Calculated properties

Pt5S4Se5Te (P3m1), Al substituting for Pt (site 3 of 5), 1 in 15; r2SCAN+D3(BJ); substitution energy: -1.22 eV